Computed values

r2SCAN predicts that Fe5Rh6Zn (Immm) has a field gradient Vzz (Zn) of -0.30 ×10²¹ V/m², a field gradient's asymmetry (Zn) of 0.34, a quadrupole coupling size (Zn) of 0.876 MHz and a highest NQR line (Zn) of 0.257 MHz. r2SCAN gives Ba3ZrRu2O9 (P6_3/mmc) a states at the Fermi level of 0.28 per eV per atom. r2SCAN gives BaCe2ZnN4 (Cmcm) a mean Bader basin volume (Ba) of 24.2 Å³, a mean Bader basin volume (Ce) of 16.8 Å³, a mean Bader basin volume (Zn) of 10.6 Å³ and a mean Bader basin volume (N) of 15.3 Å³. r2SCAN gives CuAg8Ga2 (C2/m) a resistivity times mean free path along worst axis of 12.3 ×10⁻¹⁶ Ω m². r2SCAN predicts that Sc2MgIn (Fm-3m) (remark: metallic, and in good metals electrons carry most of the heat) has an electronic thermal conductivity by Wiedemann Franz at 300 K of 29 W/(m K), a bulk over shear modulus of 2.18, a longitudinal sound speed of 4.95 km/s, a transverse sound speed of 2.64 km/s, a mean sound speed of 2.95 km/s, a Debye temperature of 312 K and a minimum lattice thermal conductivity of 0.72 W/(m K). r2SCAN gives VCr3 (Immm) an elastic constant (C44) of 116 GPa, an elastic constant (C55) of 70.8 GPa and an elastic constant (C66) of 79.0 GPa. r2SCAN+rVV10 shifted to the HSE06 gap gives Cs2KCmI6 (Fm-3m) an onset of direct absorption at 10 per μm of 5.18 eV, a direct absorption at 589 nm of 0.00 per μm and an efficiency of an ideal solar cell 0.5 μm thick by direct absorption of 0.0 %. r2SCAN+rVV10 gives C19H11Br2NO (P-1) an electron mass (at 7° from c) of 2.1 m_e and an electron mass (at 4° from a) of 3.1 m_e. r2SCAN predicts that BaAuInGe2 (I4mm) has a colour CIELAB (L*) of 79, a colour CIELAB (a*) of -1, a colour CIELAB (b*) of 8 and a colour CIELAB (C*) of 8. r2SCAN gives TiV5Mo6 (Immm) an electrons per atom (filled shells, Ti 3d) of 2.9, a band centre from the Fermi level (filled shells, Ti 3d) of -1.54 eV, an electrons per atom (filled shells, V 3d) of 3.9, a band centre from the Fermi level (filled shells, V 3d) of -1.56 eV, an electrons per atom (filled shells, Mo 4d) of 5.4 and a band centre from the Fermi level (filled shells, Mo 4d) of -2.05 eV. r2SCAN+rVV10 shifted to the HSE06 gap predicts that Bi5Al3Br12 (R-3c) has a refractive index at long wavelengths of 2.40, an electronic permittivity of 5.77, a refractive index at 589 nm of 2.84, a birefringence at long wavelengths of 0.253, a birefringence at 589 nm of 0.473 and an onset of direct absorption at 1 per μm of 2.24 eV. r2SCAN predicts that Zr6AlO (R-3) has a bulk modulus of 114 GPa. r2SCAN predicts that Ti2TaZn2 (I4/mmm) has a theoretical band gap with spin-orbit coupling of 0.00 eV. r2SCAN gives Ca2AgAu (P2_1/m) a reflectance (450 nm) of 56 %, a reflectance (550 nm) of 58 %, a reflectance (633 nm) of 59 % and a reflectance (650 nm) of 61 %. r2SCAN gives Zr4C3 (C2/m) an elastic constant (C46) of -6.0 GPa. r2SCAN+U gives LiGd2FeO6 (R-3) a mean electron effective mass of 4.30 m_e. r2SCAN gives Mn3FeS4 (P-43m) an energy above hull of 91 meV/atom, a cohesive energy of 4.16 eV/atom and a density of 3.28 g/cm³. r2SCAN gives La2Ru2Cu (Immm) a mean interband ε2 from 800 to 2500 nm of 31. r2SCAN+rVV10 predicts that BeGeBr4 (Cmcm) has a hole density of states mass of 6.5 m_e, an effective density of valence states at 300 K of 4.2e+20 per cm³ and a distance to the next valence band of 0.00 eV. r2SCAN+U predicts that Sr2ScWO6 (P-1) has a Neel temperature of 49 K, a mean field temperature of 100 K, a Curie Weiss temperature of -97 K, a magnon bandwidth of 53 meV, a fastest magnon speed of 34 km/s and a slowest magnon speed of 1.9 km/s. r2SCAN predicts that SrPtAs (I4_1md) has an interband ε2 (3 eV) of 6.0 and an interband ε2 (5 eV) of 5.2. r2SCAN predicts that Mg2MnPt9 (P4/mmm) has a formation energy of -0.59 eV/atom. r2SCAN predicts that (H3O)UO2(HSeO3)(SeO4) (P2_1/c) has a r2SCAN gap without the coupling of 2.79 eV. r2SCAN gives La2RuZn3 (R-3m) a states at the Fermi level per eV per atom of its element (La 5d) of 1.09, a states at the Fermi level per eV per atom of its element (La 4f) of 0.15, a states at the Fermi level per eV per atom of its element (Ru 4d) of 0.93 and a states at the Fermi level per eV per atom of its element (Zn 3d) of 0.017. r2SCAN predicts that TlPbO(AsO4) (C2/c) has a formation energy of -1.24 eV/atom. r2SCAN+U+rVV10 predicts that MnF4 (P2_1/c) has an electron mass within layers of 23 m_e, an electron density of states mass of 16 m_e, an effective density of conduction states at 300 K of 1.6e+21 per cm³, a distance to the next conduction band of its spin of 0.00 eV, a hole mass of 37 m_e and a hole mass within layers of 37 m_e. r2SCAN predicts that SrMg9Cu3 (C2/m) has an interband ε2 (3 eV) of 6.1 and an interband ε2 (5 eV) of 1.8. r2SCAN predicts that Mg4Ru2GeSi (P-6m2) has a nearest neighbours (Ru–Ge) of 2.43 Å, a nearest neighbours (Ru–Si) of 2.43 Å, a nearest neighbours (Mg–Ru) of 2.84 Å and a nearest neighbours (Mg–Mg) of 2.85 Å. r2SCAN predicts that ScNi4Ga8 (I4/mmm) has a mean Bader basin volume (Sc) of 11.6 Å³, a mean Bader basin volume (Ni) of 12.9 Å³ and a mean Bader basin volume (Ga) of 14.6 Å³. r2SCAN+rVV10 predicts that Ba3SiO (Pnma) has an elastic constant (C44) of 22.8 GPa, an elastic constant (C55) of 24.0 GPa and an elastic constant (C66) of 25.5 GPa. r2SCAN predicts that HoPd2Si (Pnma) has an interband ε2 (0.5 eV) of 48, an interband ε2 (0.75 eV) of 35, an interband ε2 (1 eV) of 27, an interband ε2 (1.25 eV) of 27, an interband ε2 (1.5 eV) of 27 and an interband ε2 (2 eV) of 23. r2SCAN+U predicts that FeAs2O6 (C2/m) has a hole mass (along b) of 6.7 m_e and a hole mass (along a) of 9.2 m_e.